Simulation summary

## SrNiAl₂ intermetallic (Cmcm, orthorhombic)
GGA-PBEsol results
lowest optical phonon frequency at Γ (imaginary shown as negative): 83.03 1/cm